ordered Mg0.5Zn0.5O [Pmc21], point defect Ta_Mg, ordered alloy, elemental reference states for all atomic chemical potentials
functional: HSE06
remark: a hybrid suits this metal reservoir poorly; not checked against measurements
defect formation energy E^f for a mid-gap Fermi level: -0.67 eV
stable charge state q at midgap E_F: 3 e
formation energy E_f of the defect with charge +3 for a Fermi level at the top of the valence band: -6.47 eV
formation energy E_f of the defect with charge +2 for a Fermi level at the top of the valence band: -3.35 eV

ordered In0.25Al0.75P [P-43m], point defect Pd_i, ordered alloy, elemental reference states for all atomic chemical potentials
functional: HSE06
remark: a lower state may be missing; a hybrid suits this metal reservoir poorly; not checked against measurements
defect formation energy E^f for a mid-gap Fermi level: 0.30 eV
stable charge state q at midgap E_F: 0.00 e
formation energy E_f of the defect with charge +1 for a Fermi level at the top of the valence band: 0.15 eV
formation energy E_f of the defect with charge 0 for a Fermi level at the top of the valence band: 0.30 eV